## aqueous equilibrium [Sc(H2O)7]³⁺ + NH3 ⇌ [Sc(NH3)(H2O)7]³⁺
PBE0-D3(BJ)/SMD//B3LYP-D4 with no outer waters results
remark: the same calculation in ωB97M-V/SMD missed its lab check; the method's mean absolute error on like measurements is 8.8 log units
log10 of the binding constant at 25 °C: 1.5